DFT results

DFT-PBEsol predicts that MgIn2SnO6 in R3 (+0.5% uniaxial strain along [1-100]) (remark: without LO-TO splitting) has an ω_max(Γ) of 609 1/cm.
hybrid DFT (HSE06) gives Sn3Ge8C in #156 a calculated band gap of 0.00 eV.
WC gives Ca6SnO8 in #225 an effective mass of electrons of 0.41 m_0.
DFT-PBEsol gives Ba2CN2BrI in #8 a volume per atom of 27.7 Å³/atom.
HISS predicts that CuTl3Sb2Te2 in #115 has a volume per atom of 33.6 Å³/atom.
optB88-vdW gives TiSi in #123 (constrained to the TiAl lattice) (remark: doubtful) a mean magnitude of the group velocity on the Fermi surface of 4.115 10⁵ m/s.
DFT-PBEsol predicts that Pb2Sn2Se2TeS in #8 has an isotropic shear modulus μ (Hill approximation) of 29.73 GPa, an E_VRH of 75.06 GPa, a highest Γ-point phonon frequency of the simulation cell of 169.4 1/cm, an energy relative to the composition-weighted average of PbSnSeTe and PbSnSeS in their C2/m forms of 5.671 meV per atom, a Poisson's ratio (Hill) of 0.263 and a polycrystalline longitudinal sound velocity of 3.569 km/s.
vdW-DF2 gives MgNi2Ga in #123 an electronic density of states near the Fermi level (within about 0.2 eV) of 0.619 states/eV per atom, a mean magnitude of the group velocity on the Fermi surface of 4.653 10⁵ m/s, an isotropic shear modulus μ (Hill approximation) of 30.77 GPa, an E_VRH of 83.17 GPa, an elastic stiffness coefficient c11 of 106.6 GPa and an elastic stiffness coefficient c12 of 91.17 GPa.
DFT (r2SCAN) gives AuPdSn in #44 a volume per atom of 20.0 Å³/atom.
hybrid DFT (HSE06) predicts that ZrPtNi4 in #216 (2.5 GPa) has an electronic density of states near the Fermi level (within about 0.2 eV) of 0.567 states/eV per atom.
DFT (r2SCAN) gives LaCuAl6 in #123 a volume per atom of 19.2 Å³/atom.
AM05 predicts that LaInGa in P3m1 has a calculated band gap of 0.00 eV.